DFT results

| Crystal | Theory | Change of vacuum level on adding the sheet [eV] |
|---|---|---|
| RhTe2–ML Bi2Te3 interface | r²SCAN+rVV10 | -0.353 |
| Pd(110)–ML InSe interface | r²SCAN+rVV10 | -0.056 |